[LAK + defect scattering theory] Al₈Mo₃ [C2/m], Cᵢ defect, β = 101° (remark: not checked against measurements; only the initial slope, as a whole at.% may add far less; may not be converged with the cell's size): residual resistivity in the dilute limit (averaged over directions) = 10600 μΩ cm per at.%
[RPBE + defect scattering theory] CoSi₂ (cobalt disilicide) [Fm-3m], In(Si) defect (remark: not checked against measurements): residual resistivity in the dilute limit = 3.25 μΩ cm per at.%
[RPBE + defect scattering theory] Ru (elemental ruthenium) [P6₃/mmc], Al(Ru) defect: residual resistivity in the dilute limit (averaged over directions) = 7.13 μΩ cm per at.%
[PBEsol + defect scattering theory] VSi2 [P6222], interstitial P (remark: not checked against measurements; only the initial slope, as a whole at.% may add far less): residual resistivity in the dilute limit (averaged over directions) = 68.5 μΩ cm per at.%